Computed values

We ran r²SCAN+rVV10 on aniline adsorbed on pristine Cu(110) (1.08 nm² cell) and found that its change in the surface-normal dipole moment per cell on adsorption, positive if its positive end is on the vacuum side is 0.68 e Å, its work function change upon adsorption is -1.19 eV, its ZPE correction to the adsorption energy is 0.01 eV and its adsorption entropy ΔS$_{ads}$ at 250 °C and 1 bar, harmonic approximation is -189 J/(mol K).
We ran r²SCAN+rVV10 on 2,2,6,6-tetramethyl-3,5-heptanedione (enol) adsorbed on methylated amorphous SiO$_2$ with 2.8 × 10¹⁴ Si-CH$_3$/cm² and 1.4 × 10¹⁴ OH/cm² (SiOCH model) (1.45 nm² cell) (remark: one patch of a glass that a learned potential made; the slab may have a lower form) and found that its change in the surface-normal dipole moment per cell on adsorption, positive if its positive end is on the vacuum side is 0.25 e Å, its ZPE correction to the adsorption energy is 0.06 eV and its adsorption entropy ΔS$_{ads}$ at 250 °C and 1 bar, harmonic approximation is -207 J/(mol K).
We ran r²SCAN+rVV10 on butylphosphonic acid adsorbed on amorphous Al$_2$O$_3$ with 7.2 OH per 100 Å² of surface (1.11 nm² cell) (remark: one patch of a glass that a learned potential made; the slab has a lower form) and found that its change in the surface-normal dipole moment per cell on adsorption, positive if its positive end is on the vacuum side is 0.33 e Å, its ZPE correction to the adsorption energy is 0.07 eV and its adsorption entropy ΔS$_{ads}$ at 250 °C and 1 bar, harmonic approximation is -270 J/(mol K).